compound & space group & case & theory & remark & result \\
\hline
the gas-phase ligand exchange NiH(tmeda)Cl + BH3 → NiH2(tmeda) + BH2Cl & - & tmeda: tetramethylethylenediamine & ωB97X-D3(BJ) & - & Ni–H internuclear separation for the new bond in the first-listed product 1.46 angstrom; Ni–H Mayer bond order in the first product (new bond) 0.97; first product's Hirshfeld charge on nickel -0.15 e \\
β-Si3N4(0001) with 6.0 NH2 and 6.0 NH per nm² & - & reaction N-SiH2(NHtBu)* + N → N-SiH(NHtBu)* + NH (hydrogen abstraction by a radical; following N-H* + SiH2(NHtBu)2 → N-SiH2(NHtBu)* + tBuNH2; the grafted Si is bonded to one NH of the surface), 1.50 nm² cell & RPBE//r2SCAN+rVV10 & not checked against measurements; no other adsorption site was searched & initial-state adsorption energy ΔE_ads (negative if energetically favourable) 0.06 eV \\
cleavage reaction N2H4(a) → 2 NH2(a) on the NH-covered Rh(211) facet (9.4 NH per square nanometre) & - & surface cell area 1.07 nm² & optB88-vdW//rev-vdW-DF2 & the same calculation in rev-vdW-DF2 missed its lab check on clean surfaces' barriers; the barrier may be too high, as the path starts above the reactants' lowest state; the layer rearranges into a higher form than its reference, and a lower one may exist & forward activation barrier from the adsorbed reactant 0.89 eV; reverse activation energy relative to the separately adsorbed products 2.25 eV; ΔΔE_TS (covered − clean, each vs. gas phase) 1.56 eV \\
amorphous phase of In-Ga-Zn-O with 2:1:1 cation stoichiometry & - & In atom (bonded to 6 O; 3.85 Å from the defect) (the lower in coupling of 2 such) at an O vacancy holding two H (charge 0; as two H on metals; the missing O was bonded to 3 In; nearest metals In at 1.9 Å, In at 2.1 Å, In at 2.3 Å, In at 3.1 Å and Ga at 3.4 Å) & HSE06 on r2SCAN geometries & such values missed their lab check, which had only other elements; a learned potential made the glass & quadrupole coupling constant C_Q of ¹¹⁵In 128 MHz \\
monoclinic ZrO2 & P21/c & Cd on Zr's site, net spin 0 μB at charge 0 and 1 μB at charge -1 & HSE06 & one charge is never the lowest (negative U) & offset ΔQ of the potential energy curve minima for charge states 0 and -1 3.90 amu^½ Å; ΔR_max between charge states 0 and -1 0.67 angstrom \\
bare GaN(10-10) & - & band of the antisymmetric Ga-N stretch of N bonded to three Ga and Mo (mixed with the Ga-N stretch of N bonded to three Ga and Mo; the 2nd highest in wavenumber of 3 such; one mode per cell) at the reacting site after the step MoO2Cl2 → MoO2Cl* + Cl*, 1.0 nm² cell & rev-vdW-DF2 & not checked against measurements; the product may have lower forms & IIR per cell (E ⊥ surface) 17 km/mol \\
4H-silicon carbide & - & C-site Ta, 4H structure, tantalum shifted off the quasicubic carbon site to an interstitial-like position next to the vacancy, charge state +3 & r2SCAN + T-matrix & not checked against measurements; the defect's scattering is probably a little low; a charged defect's resonance can depend on the cell's size & lowest resonant phonon-scattering frequency, sharp or broad, from the scattering phase shifts 3.4 THz \\
adsorbate-free W (110) facet & - & N atom (in NH2; bonded to 2 H, and to 2 W of the surface) of the adsorbed product of the step NH3 → NH2* + H* (NH3 dissociates at a bond to H), 0.88 nm⁻² coverage & RPBE ΔSCF on r2SCAN+rVV10 geometries & its lab check passed, but had no case like this; the product may have lower forms & EB(N 1s) (EF = 0, calibrated to one experimental line) 398.27 eV \\
the gas-phase protolysis RhF6 + CH3CH(CH3)OH → Rh(CH3CH(CH3)O)F5 + HF & - & - & PW6B95-D3(BJ)//ωB97X-D3(BJ) & the same calculation in ωB97M-V missed its lab check on activation energies & H(TS) − H(separated reactants) at 298 K on the quartet path -49.5 kJ mol⁻¹ \\
Ruddlesden–Popper (RP) compound Ca4Hf3O10 & - & (001) layer biaxially strained by 0%, P21/c space group & PBEsol & not checked against measurements; the Ruddlesden-Popper cell can't hold tilts that may lower it & ω_min of the optical phonons at Γ (34-atom cell, nonanalytic term excluded) 64 cm^-1; frequency of the highest zone-center optical mode (34 atoms per cell, no LO/TO splitting) 783 cm^-1 \\
MoCl4 adsorbed on Si-terminated Mo3Si(110) precovered with 7.4 CH3 per nm² & - & 1.35 nm² cell & rev-vdW-DF2 & the layer has a lower arrangement that the search missed; a rough estimate, and no saddle; the path's top lies elsewhere & energy cost of forcing the molecule through the layer, with respect to the gas 0.45 eV \\
bilayer of H-MoSeTe (Se-Mo-Te from the bottom) midway between AbA BaB and AbA CbC stacking & - & anion positions in capital letters, lowest atomic plane first & LDA & not checked against measurements & energy relative to AbA BaB stacking 40.69 meV per unit cell; interlayer gap Δz between the interfacial atomic planes 3.360 angstrom; potential step (top vacuum minus bottom vacuum) 1239.4 mV \\
β-Ga2O3 & C2/m & Li on Ga's site next to a vacancy of O, charge 0, on the O site with 3 Ga at 1.84 to 1.94 Å and the Ga site with 4 O at 1.84 to 1.87 Å, atom: O with 2 Ga at 1.78 to 1.85 Å and 1 Li at 1.79 Å, 1.8 Å from the defect & PBEsol ΔSCF on r2SCAN geometries & such values missed their lab check & oxygen 1s core-electron binding energy minus its value at the same site in the defect-free lattice -1.26 eV; O 1s BE shift referenced to the mean over O sites in the pristine host -1.15 eV \\
rhodium silicide & Pnma & rearranged defect originating from C_Rh & r2SCAN & a host atom left its site as it relaxed & relaxation volume V_rel calculated with a supercell of 192 lattice sites -1.2 Å3; distance from the point-defect atom to the closest silicon atom 1.87 angstrom; distance between the C defect atom and the centre of its original site 1.00 angstrom; net atomic charge of the C defect atom from Bader analysis -2.66 e \\
amorphous In-Ga mixed oxide with a molar In-to-Ga ratio of 2:1 & - & Ga atom (bonded to 5 O at 1.83 to 2.19 Å), pristine structure from quench run 7 & HSE06 on r2SCAN geometries & such values missed their lab check; a learned potential made the glass; the sign means little, as η is near 1 & C_Q(⁷¹Ga) 12.4 MHz \\
reaction 3 Rh(acac)3(g) + 4 SiH3CH3(g) → Rh3Si4(s) + 9 CH3CCH(g) + 4 CH2CO(g) + 14 CO(g) + 43/2 H2(g) & - & acac: acetylacetonate & optB88-vdW//rev-vdW-DF2 & this method missed its lab check, putting depositions too far uphill & reaction energy (electronic) 40.50 eV; Gibbs free energy change at 200 °C for gaseous reactants and products each at 1 bar 5.78 eV; Gibbs free energy change at 300 °C for gaseous reactants and products each at 1 bar -0.29 eV; Gibbs free energy change at 400 °C for gaseous reactants and products each at 1 bar -6.37 eV \\